Calculated properties

Within r2SCAN, intermetallic TaIr₈ [I4/mmm, tetragonal] is found to have a bulk elastic modulus of 359 GPa.

Within Boltzmann equation in r²SCAN+U+rVV10, copper vanadium oxide (CuVO₄) [Imma, orthorhombic] is found to have a coherence fraction κC/κL at 300 K (r2SCAN+U, BTE) of 8.30 %, a r2SCAN+U BTE phonon thermal conductivity κph in the direction of poorest heat conduction at 300 K of 1.38 W/m-K, a ratio of maximum to minimum directional lattice thermal conductivity at 300 K from the Boltzmann transport equation with r2SCAN+U of 11.71, an average phonon linewidth-to-frequency ratio at 300 K from the Boltzmann transport equation with r2SCAN+U of 3.67 % and a r2SCAN+U BTE lattice thermal conductivity κ_lat at 300 K, averaged over x, y and z of 8.09 W/m-K.

Within r²SCAN+rVV10, ordered BeTe₀.₇₅Se₀.₂₅ [P4̄m2, tetragonal] is found to have a heat of formation of -0.55 eV/atom.

Zn2Sn3O8 [C2/m] was studied in HSE06, with r²SCAN's spin-orbit correction, where its calculated photodiode band gap equals 3.13 eV.